DFT results

hexagonal strontium indium nitride SrIn2N2 in P6_3/mmc, free holes by HSE06 with spin–orbit coupling -> highest power factor over relaxation time (600 K) 18 ×10¹⁰ W/(m K² s), highest power factor over relaxation time (900 K) 35 ×10¹⁰ W/(m K² s)
orthorhombic zirconium titanium nitride ZrTi2N4 in Cmcm, free holes by r2SCAN with spin–orbit coupling (remark: The undoped crystal's own electrons and holes change the coefficient by 10 μV/K or more up to 10²¹ per cm³ at 300 K, up to 10²¹ at 600 K and up to 10²¹ at 900 K, and the second set's often at heavier doping and lower temperature too. Those values hang on the overlap, and on giving electrons and holes the same relaxation time. r2SCAN can close a real gap. HSE06 gives these bands no gap) -> highest power factor over relaxation time (300 K) 0.72 ×10¹⁰ W/(m K² s)
orthorhombic Mg4Te3S in Pmn2_1, CB electrons by HSE06 with spin–orbit coupling -> highest power factor over relaxation time (with a coefficient of at least 100 microvolt per K, 300 K) 1.8 ×10¹⁰ W/(m K² s)
WMo2Se2S4 in P3m1, holes by HSE06 with spin–orbit coupling -> highest power factor over relaxation time (300 K) 4.7 ×10¹⁰ W/(m K² s), highest power factor over relaxation time (600 K) 12 ×10¹⁰ W/(m K² s), highest power factor over relaxation time (900 K) 24 ×10¹⁰ W/(m K² s)
orthorhombic AgAsS in Pnma, free holes by r2SCAN with spin–orbit coupling (remark: The undoped crystal's own electrons and holes change the coefficient by 10 μV/K or more up to 10¹⁸ per cm³ at 300 K, up to 10¹⁹ at 600 K and up to 10²⁰ at 900 K, and the second set's often at heavier doping and lower temperature too. Those values, of which some even have their sign reversed, hang on the gap, and on giving electrons and holes the same relaxation time. r2SCAN usually makes a gap too narrow. HSE06 gives these bands a gap of 0.60 eV) -> highest power factor over relaxation time (300 K) 6.8 ×10¹⁰ W/(m K² s), highest power factor over relaxation time (600 K) 20 ×10¹⁰ W/(m K² s), highest power factor over relaxation time (900 K) 35 ×10¹⁰ W/(m K² s)
Ba2AgSbO6 in I4/m, holes by HSE06 with spin–orbit coupling -> highest power factor over relaxation time (300 K) 24 ×10¹⁰ W/(m K² s), highest power factor over relaxation time (600 K) 38 ×10¹⁰ W/(m K² s), highest power factor over relaxation time (900 K) 39 ×10¹⁰ W/(m K² s)
monoclinic lanthanum aluminum nitride La2AlN3 in C2/c, free holes by HSE06 with spin–orbit coupling -> highest power factor over relaxation time (600 K) 28 ×10¹⁰ W/(m K² s), highest power factor over relaxation time (900 K) 37 ×10¹⁰ W/(m K² s)
guanajuatite (bismuth(III) selenide), free holes by HSE06 with spin–orbit coupling -> highest power factor over relaxation time (300 K) 11 ×10¹⁰ W/(m K² s), highest power factor over relaxation time (600 K) 24 ×10¹⁰ W/(m K² s), highest power factor over relaxation time (900 K) 32 ×10¹⁰ W/(m K² s)
monoclinic barium nickel oxide Ba2Ni3O8 in C2/m, CB electrons by HSE06 with spin–orbit coupling -> highest power factor over relaxation time (300 K) 13 ×10¹⁰ W/(m K² s), highest power factor over relaxation time (600 K) 24 ×10¹⁰ W/(m K² s), highest power factor over relaxation time (900 K) 29 ×10¹⁰ W/(m K² s)
monoclinic Ca2BO3Cl in P2_1/c, CB electrons by HSE06 with spin–orbit coupling -> highest power factor over relaxation time (with a coefficient of at least 100 microvolt per K, 600 K) 8.1 ×10¹⁰ W/(m K² s)
trigonal Cd5TeSe4 in P3m1, CB electrons by HSE06 with spin–orbit coupling -> highest power factor over relaxation time (with a coefficient of at least 100 microvolt per K, 900 K) 4.8 ×10¹⁰ W/(m K² s)
tetragonal GaCuSiSe4 in I-4, free holes by HSE06 with spin–orbit coupling -> highest power factor over relaxation time (300 K) 29 ×10¹⁰ W/(m K² s), highest power factor over relaxation time (600 K) 56 ×10¹⁰ W/(m K² s), highest power factor over relaxation time (900 K) 65 ×10¹⁰ W/(m K² s)
trigonal Mo2TeSe2S in P3m1, free holes by r2SCAN with spin–orbit coupling (remark: The undoped crystal's own electrons and holes change the coefficient by 10 μV/K or more up to 10²⁰ per cm³ at 300 K, up to 10²⁰ at 600 K and up to 10²¹ at 900 K, and the second set's often at heavier doping and lower temperature too. Those values hang on the overlap, and on giving electrons and holes the same relaxation time. r2SCAN can close a real gap. HSE06 gives these bands no gap) -> highest power factor over relaxation time (300 K) 2.9 ×10¹⁰ W/(m K² s), highest power factor over relaxation time (600 K) 5.6 ×10¹⁰ W/(m K² s), highest power factor over relaxation time (900 K) 6.4 ×10¹⁰ W/(m K² s)
orthorhombic Sc2GeS4 in Pnma, CB electrons by r2SCAN with spin–orbit coupling -> highest power factor over relaxation time (with a coefficient of at least 100 microvolt per K, 300 K) 11 ×10¹⁰ W/(m K² s)
hexagonal zirconium nickel phosphide Zr2NiP2 in P6_3/mmc, CB electrons by HSE06 with spin–orbit coupling -> highest power factor over relaxation time (300 K) 4.9 ×10¹⁰ W/(m K² s)
SrAl2O4 in P63, holes by r2SCAN with spin–orbit coupling -> highest power factor over relaxation time (600 K) 5.9 ×10¹⁰ W/(m K² s), highest power factor over relaxation time (900 K) 6.8 ×10¹⁰ W/(m K² s)
Sr3Ga4O9 in P-1, holes by HSE06 with spin–orbit coupling (remark: The holes are so heavy that they may hop rather than move in bands, which the calculation assumes) -> highest power factor over relaxation time (600 K) 3.9 ×10¹⁰ W/(m K² s), highest power factor over relaxation time (900 K) 5.1 ×10¹⁰ W/(m K² s)
orthorhombic AACH in Pnma, CB electrons by r2SCAN with spin–orbit coupling -> highest power factor over relaxation time (300 K) 3.7 ×10¹⁰ W/(m K² s)
monoclinic palladium tin selenide PdSnSe3 in C2/m, free holes by r2SCAN with spin–orbit coupling (remark: The undoped crystal's own electrons and holes change the coefficient by 10 μV/K or more up to 10¹⁹ per cm³ at 900 K, and the second set's often at heavier doping and lower temperature too. Those values hang on the gap, and on giving electrons and holes the same relaxation time. r2SCAN usually makes a gap too narrow) -> highest power factor over relaxation time (900 K) 18 ×10¹⁰ W/(m K² s)
trigonal Sb4SiTe7 in P-3m1, free holes by HSE06 with spin–orbit coupling -> highest power factor over relaxation time (300 K) 19 ×10¹⁰ W/(m K² s), highest power factor over relaxation time (600 K) 34 ×10¹⁰ W/(m K² s), highest power factor over relaxation time (900 K) 42 ×10¹⁰ W/(m K² s)
rhombohedral calcium indium arsenide CaIn2As2 in R-3m, CB electrons by r2SCAN with spin–orbit coupling (remark: The undoped crystal's own electrons and holes change the coefficient by 10 μV/K or more up to 10¹⁸ per cm³ at 600 K and up to 10¹⁹ at 900 K, and the second set's often at heavier doping and lower temperature too. Those values hang on the gap, and on giving electrons and holes the same relaxation time. r2SCAN usually makes a gap too narrow. HSE06 gives these bands a gap of 0.44 eV) -> highest power factor over relaxation time (600 K) 21 ×10¹⁰ W/(m K² s), highest power factor over relaxation time (900 K) 46 ×10¹⁰ W/(m K² s)
Sb2S3 in P21/c, holes by r2SCAN with spin–orbit coupling -> highest power factor over relaxation time (900 K) 31 ×10¹⁰ W/(m K² s)
monoclinic palladium diphosphide in C2/c, free holes by HSE06 with spin–orbit coupling -> highest power factor over relaxation time (300 K) 26 ×10¹⁰ W/(m K² s), highest power factor over relaxation time (600 K) 59 ×10¹⁰ W/(m K² s), highest power factor over relaxation time (900 K) 91 ×10¹⁰ W/(m K² s)
BaMg2Sn2 in P4/nmm, electrons by HSE06 with spin–orbit coupling -> highest power factor over relaxation time (600 K) 0.075 ×10¹⁰ W/(m K² s), highest power factor over relaxation time (900 K) 0.076 ×10¹⁰ W/(m K² s)
BiAlS3 in P21/c, holes by HSE06 with spin–orbit coupling -> highest power factor over relaxation time (900 K) 38 ×10¹⁰ W/(m K² s)
Cd4ZnSe5 in R3m, holes by r2SCAN with spin–orbit coupling (remark: The undoped crystal's own electrons and holes change the coefficient by 10 μV/K or more up to 10¹⁸ per cm³ at 900 K, and the second set's often at heavier doping and lower temperature too. Those values hang on the gap, and on giving electrons and holes the same relaxation time. r2SCAN usually makes a gap too narrow. HSE06 gives these bands a gap of 1.45 eV) -> highest power factor over relaxation time (600 K) 19 ×10¹⁰ W/(m K² s)
orthorhombic barium magnesium fluoride Ba6Mg7F26 in Immm, free holes by r2SCAN with spin–orbit coupling (remark: The holes are so heavy that they may hop rather than move in bands, which the calculation assumes) -> highest power factor over relaxation time (300 K) 3.8 ×10¹⁰ W/(m K² s), highest power factor over relaxation time (600 K) 3.5 ×10¹⁰ W/(m K² s), highest power factor over relaxation time (900 K) 4.0 ×10¹⁰ W/(m K² s)
rhombohedral CuAsO3 in R-3, free holes by HSE06 with spin–orbit coupling (remark: The holes are so heavy that they may hop rather than move in bands, which the calculation assumes) -> highest power factor over relaxation time (300 K) 19 ×10¹⁰ W/(m K² s), highest power factor over relaxation time (900 K) 15 ×10¹⁰ W/(m K² s)
hexagonal MoWSe3S in P-6m2, CB electrons by HSE06 with spin–orbit coupling -> highest power factor over relaxation time (with a coefficient of at least 100 microvolt per K, 600 K) 8.2 ×10¹⁰ W/(m K² s), highest power factor over relaxation time (with a coefficient of at least 100 microvolt per K, 900 K) 13 ×10¹⁰ W/(m K² s)
rhombohedral KBOC in R3m, free holes by HSE06 with spin–orbit coupling (remark: The holes are so heavy that they may hop rather than move in bands, which the calculation assumes) -> highest power factor over relaxation time (300 K) 2.8 ×10¹⁰ W/(m K² s), highest power factor over relaxation time (600 K) 3.8 ×10¹⁰ W/(m K² s), highest power factor over relaxation time (900 K) 4.0 ×10¹⁰ W/(m K² s)
rhombohedral KH3F4 in R-3c, free holes by HSE06 with spin–orbit coupling (remark: The holes are so heavy that they may hop rather than move in bands, which the calculation assumes) -> highest power factor over relaxation time (300 K) 7.9 ×10¹⁰ W/(m K² s), highest power factor over relaxation time (600 K) 7.5 ×10¹⁰ W/(m K² s), highest power factor over relaxation time (900 K) 7.4 ×10¹⁰ W/(m K² s)
Na4Ti5O12 in C2/m, holes by r2SCAN with spin–orbit coupling -> highest power factor over relaxation time (600 K) 20 ×10¹⁰ W/(m K² s), highest power factor over relaxation time (900 K) 27 ×10¹⁰ W/(m K² s)